Computed values

We ran B3LYP-D4/C-PCM with 12 explicit outer waters on the aqueous [Ag(C$_{2}$H$_{2}$N$_{3}$)$_{2}$]⁻ ion (linear, singlet, ligand bound by 2 ring N; ligand, in any protonation state: 1,2,4-triazole) and found that its average Ag–N(ring) bond length is 2.087 Å, its n$_{HB}$ donated to outer-shell waters is 0.00 and its number of H-bonds accepted by the solute from the outer waters is 6.
We ran r2SCAN on Ni_i at the 30° Ga-core Shockley partial in GaP (F$\bar{4}$3m) (Burgers vector 1/6⟨112⟩, line along ⟨110⟩, glide plane (111), core structure: glide set, with its core atoms paired along the line, one defect per 15.4 Å of line) and found that its shortest interatomic distance from Ni in the bulk crystal (charge state 0) is 2.26 Å, its q_Löwdin(Ni), bulk, defect charge 0 is 0.52 e and its defect-induced volume change upon relaxation in the bulk, charge 0 is 6.0 Å^3.
We ran PBEsol ΔSCF on r²SCAN+rVV10 geometries on an N atom (in C4H14N2OZr; bonded to H, 2 C and Zr; donating an H bond to O) of the adsorbed product of the step O-Zr(NMe2)3* + H2O → O-Zr(NMe2)2(OH)* + HNMe2 (earlier: Zr(NMe2)4 binds at O-H and loses NMe2 as HNMe2) on amorphous Ta2O5 with 4.7 OH per nm² (coverage 0.79 per nm²) (remark: not checked against measurements; one small patch, and a learned potential made the glass; the surface is metastable, as it has a lower form; one NMe2 had taken a further hydrogen beforehand, which the equation doesn't show; the product may have lower forms) and found that its core-level shift (CLS) of N 1s relative to N with 2 C and one Zr as bonded neighbours in the isolated Zr(NMe2)4 molecule is 1.75 eV.
We ran rev-vdW-DF2 on the reaction CH3CH2OH* → CH2CH2OH* + H* on Mo(110) precovered with 1.8 CH2CHCHCH2 per nm² (1.12 nm² cell) (remark: this method missed its lab check on clean surfaces' barriers; the layer has a lower arrangement that the search missed) and found that its activation energy (E$_{a}$) relative to the adsorbed reactant state is 0.77 eV, its activation energy of the reverse reaction from the separately adsorbed products is 1.33 eV and its change in transition-state energy from the clean surface, with both energies relative to the gas is 0.24 eV.
We ran HSE06 ΔSCF on r²SCAN geometries on the Hf-Mg pair (HfGa–MgGa) in β-Ga$_{2}$O$_{3}$ (C2/m) (charge 0, on the Ga site with 6 O at 1.94 to 2.07 Å, atom: Mg with 6 O at 1.99 to 2.19 Å, part of the defect) (remark: such values missed their lab check, which had only other elements; the frozen core may make Mg's shifts 10 to 20% too large) and found that its Mg 2p core-level binding energy shift relative to substitutional Mg on the Ga site in charge state -1 is 0.55 eV.
We ran r²SCAN with semicore states on an O atom (bonded to 4 In at 2.08 to 2.29 Å) (the higher in coupling of 2 such) in a-In$_{2}$O$_{3}$ (defect-free, melt-quenched sample 6) (remark: such values missed their lab check; a learned potential made the glass) and found that its electric quadrupole coupling constant C_Q of the O-17 nucleus is 2.25 MHz.
When an isolated 1.37 nm thick (112) slab of Al$_{3}$Ti (I4/mmm) (Al3Ti-type (D0₂₂), slab of 6 atomic layers) is calculated with RPBE on rescaled r²SCAN geometries (remark: functionals differ widely on its moments), the largest local magnetic moment on any atom is 0.00 μ_B.
When the Ag-vacancy pair (AgZn–VO) in ZnO (total spin moment of 1 μB in the +2 charge state and 0 μB in the +1 charge state) is calculated with r2SCAN (remark: one charge would lose its carrier to a band), the ΔQ in the one-dimensional configuration coordinate diagram (+2/+1) is 8.73 amu^½ Å and the ΔR$_{max}$ between charge states +2 and +1 is 0.77 Å.
When the gas-phase ion-pair formation e⁻ + CoFCl(tmeda) → CoF(tmeda)⁺ + Cl⁻ + e⁻ (tmeda: tetramethylethylenediamine) is calculated with B2GP-PLYP-D3(BJ)//ωB97X-D3(BJ) (remark: not checked against measurements), the 0 K thermochemical limit for the reaction is 6.22 eV.
We ran PBE0-D3(BJ)//ωB97X-D3(BJ) on the gas-phase dissociative electron attachment e⁻ + ScCl2(OtBu) → ScCl(OtBu)⁻ + Cl (remark: not checked against measurements) and found that its 0 K thermochemical limit for the reaction is 4.33 eV.
We ran PBE0-D3(BJ) on r²SCAN+rVV10 geometries on the reaction Sn-O + CH3OH → Sn-OCH3 + H-O of one molecule with one Sn-O bond in amorphous SnO2 (at one 2.13 Å bond picked as typical, with the attacked Sn bonded to 6 O, and the leaving O to 3 Sn at angles of 99° and 105° to the bond) (remark: a learned potential made the glass; the molecule falls apart with no barrier; the attacked bond doesn't fully break) and found that its calculated E$_{g}$(Γ) of the product cell is 2.92 eV.
We ran LAK on r²SCAN geometries on an O atom (bonded to 3 In; 2.47 Å from the defect) at an O vacancy (charge +2; the missing O was bonded to 3 In and 1 Ga; nearest metals Ga at 2.3 Å, In at 2.6 Å, In at 2.6 Å, In at 2.6 Å and Zn at 2.7 Å) in amorphous multicomponent oxide with In, Ga and Zn cations in a mole ratio of 4:1:1 (remark: such values missed their lab check; a learned potential made the glass) and found that its electric quadrupole coupling constant C_Q of the O-17 nucleus is 4.63 MHz.
When the reaction As-Se + HCl → As-Cl + H-Se of one molecule with one As-Se bond in amorphous As2Se3 (mean over 3 typical bonds) is calculated with r²SCAN+rVV10 (remark: barely checked against measurements; a learned potential made the glass; probably about 0.2 eV too low, to judge by coupled cluster on molecules; many such bonds gave no path; at some sites a higher saddle may lie on the way), the E$_{a}$ (from the molecule's lowest state next to the bond) is 0.57 eV.
We ran rev-vdW-DF2 on the elementary step CH$_{3}$NCH* + * → CH$_{3}$N* + CH* on Al-terminated Ni$_{2}$Al$_{3}$(10$\bar{1}$1) (remark: this method missed its lab check) and found that its activation energy (E$_{a}$) relative to the adsorbed reactant state is 1.54 eV.
When an isolated 0.56 nm thick (100) slab of PdSi (Pnma) ([010] transport at 300 K, 8 atomic layers, two Si-terminated surfaces with an as-cut outer Si–Pd interlayer distance of 0.97 Å) is calculated with RPBE on rescaled r²SCAN geometries (remark: not checked against measurements), the ballistic electrical conductance per unit transverse length is 3.45 G₀/nm, the G$_{ballistic}$/A is 0.473 ×10¹⁵ S/m², the ballistic conductance per area normalized to the bulk value is 0.973 and the σ/σ$_{bulk}$ in the constant relaxation time approximation with τ = τ$_{bulk}$ is 0.544.
We ran r²SCAN+rVV10 on the reaction Ga(CH3)3(g) + NH2* → NH(Ga(CH3)2)* + CH4(g) (exchange with a surface group; the two bonds swap partners) at a surface Ga atom on GaN (10$\bar{1}$0) surface, otherwise clean (neighbouring N atom carrying H, lateral cell area 1.32 nm²) (remark: the saddle covers only a later part of the step) and found that its Bader charge on the reacting N atom in the transition state is -1.42 e, its Bader charge on the reacting H atom in the transition state is 0.33 e, its Bader charge on the reacting Ga atom in the transition state is 1.47 e and its Bader charge on the reacting C atom in the transition state is -0.43 e.
When S at one Ti site 2.2 Å deep in the TiN(100) slab (sulfur relaxes away from the ideal site) is calculated with rev-vdW-DF2 (remark: this method missed its lab check on pure metals; run without spin, though it may be magnetic; metastable, as the impurity lies over 1 eV lower away from the site), the reaction energy for substituting S for Ti, consuming H$_{2}$S(g) and releasing H$_{2}$(g) and Ti(s) is 7.74 eV and the segregation energy E$_{seg}$ with respect to the same type of site at a depth of 4.2 Å (negative if this site is favoured) is 0.13 eV.
When the H-H pair (H$_{i}$–H$_{i}$) in theta-Al$_{2}$O$_{3}$ (charge -1, spin 1/2, about C1 symmetry, nucleus: Al with 4 O at 1.76 to 1.83 Å and 1 H at 2.00 Å, 2.0 Å from the atom with the most spin) is calculated with HSE06 (remark: this charge is never the stable one; the isotropic part lacks core polarization), the ²⁷Al isotropic hyperfine coupling constant is 10.9 MHz and the ²⁷Al anisotropic hyperfine constant b (A∥ = a + 2b) is 7.65 MHz.
When an O atom (bonded to 1 In, 2 Ga and 1 Zn; 3.79 Å from the defect) at interstitial H (charge -1; as a hydroxyl; nearest metals Ga at 2.2 Å, Zn at 2.4 Å, Zn at 2.5 Å, Ga at 2.5 Å and Zn at 2.6 Å) in amorphous multicomponent oxide with In, Ga and Zn cations in a mole ratio of 1:2:1 is calculated with r2SCAN (remark: such values missed their lab check; a learned potential made the glass; metals trap two of the electrons, and in HSE06 such forms are almost never as stable as charge +1; includes a lasting rearrangement of the glass), the electric quadrupole coupling constant C_Q of the O-17 nucleus is 2.96 MHz and the asymmetry parameter of the nuclear quadrupole interaction is 0.53.
When CH$_{4}$ adsorbed on H-terminated Ge(111), with one H on each top Ge atom (associative (non-dissociative) adsorption at 0.80 nm⁻²) is calculated with rev-vdW-DF2//r²SCAN+rVV10 (remark: not checked against measurements), the electronic adsorption energy ΔE$_{ads}$, exothermic negative is -0.09 eV.
We ran G0W0@ωB97X-D3(BJ)//ωB97X-D3(BJ) on gaseous PH2I (name: iodophosphine) and found that its binding energy of occupied level 1, counted from the highest, with levels of like energy grouped is 9.5 eV, its binding energy of occupied level 2, counted from the highest, with levels of like energy grouped is 10.0 eV, its binding energy of occupied level 3, counted from the highest, with levels of like energy grouped is 11.2 eV, its binding energy of occupied level 4, counted from the highest, with levels of like energy grouped is 12.9 eV, its binding energy of occupied level 5, counted from the highest, with levels of like energy grouped is 14.3 eV and its binding energy of occupied level 6, counted from the highest, with levels of like energy grouped is 19.8 eV.
When an O atom (bonded to 1 In, 1 Ga and 1 Zn; to 2 In, 1 Ga and 1 Zn without the defect; 2.43 Å from the defect) at an O vacancy with one H 3.1 Å away (charge -1; as H on metal; the missing O was bonded to 1 In, 1 Ga and 2 Zn; the metals nearest to the vacant site are In at 1.7 Å, In at 2.1 Å, Zn at 2.2 Å, Ga at 2.7 Å and Zn at 3.2 Å) in amorphous multicomponent oxide with In, Ga and Zn cations in a mole ratio of 1:1:2 is calculated with r2SCAN (remark: not checked against measurements; a learned potential made the glass; metals trap two of the electrons, and in HSE06 such forms are almost never as stable as charge +1; includes a lasting rearrangement of the glass; without the cell's charged background, about 0.2 eV higher per unit of positive charge; with the core hole its sign may differ), the initial-state O 1s binding energy relative to the average for oxygen in the defect-free film is -0.15 eV and the initial-state ΔBE(O 1s) vs. the same atom without the defect is 0.44 eV.
We ran HSE06 on r²SCAN geometries on an In atom (neighbours O at 2.03, 2.18, 2.22, 2.24, 2.24 and 2.32 Å; nearest metal In at 3.19 Å; 2.56 Å from the defect) at interstitial H (charge +1; as a hydroxyl; nearest metals Zn at 2.5 Å, In at 2.6 Å, In at 2.7 Å, In at 2.9 Å and In at 3.1 Å) in In-Zn-O in the amorphous phase (In:Zn at. ratio 5:1) (remark: such values missed their lab check, which had only other elements; a learned potential made the glass) and found that its C_Q (e²qQ/h) of ¹¹⁵In is -260 MHz and its asymmetry parameter of the nuclear quadrupole interaction is 0.16.
We ran a mean-field microkinetic model on RPBE//rev-vdW-DF2 (worse than guessing on published processes) on thermal ALD of Cu on Cu(111) from Cu(P(CH3)3)(acac), then (CH3)3CNH2 (doses: 10 Pa for 2 s then 100 Pa for 10 s, with 5 s purges, acac: acetylacetonate) (remark: this model missed its lab check; the model has no sink for the precursor's carbon, so any that stays limits growth; no growth of Cu; that may be false, as this functional puts deposition too far uphill) and found that its net per-cycle Cu growth at 100 °C is 0.00 atoms/nm², its net per-cycle Cu growth at 200 °C is 0.00 atoms/nm², its net per-cycle Cu growth at 300 °C is 0.00 atoms/nm² and its net per-cycle Cu growth at 400 °C is 0.00 atoms/nm².